{"compound": "rhombohedral GaAuSeTe", "space_group": "R3m, No. 160", "system": "cell parameters taken from TlGaSeTe", "method": "rVV10", "mean distance to the closest neighbouring atom [Å]": 2.589, "average Au-site bond length (4 nearest neighbors) [Å]": 2.594}